Simulation summary

ThCr2Si2-type Ir$_2$LuSi$_2$, (103) surface plane by r2SCAN+rVV10 → work function 4.57 eV
RuBe2Si (space group Fm-3m) by r2SCAN → cell volume per atom 10.3 Å^3/atom